First-principles data

| compound | method | minimum atom–atom distance between film and substrate [Å] | interface dipole Δ [eV] |
|---|---|---|---|
| cubic K(100)/cubic K₂O(111) | r2SCAN+rVV10 | 2.67 | 1.84 |